Computed values

Compound & Space group & Functional & Hole effective mass in the ab plane [m_e] & Effective hole mass along the crystallographic c axis [m_e] \\
\hline
GdHoCu2O2Se2 & P4mm & DFT-r2SCAN & 0.62 & 2.9 \\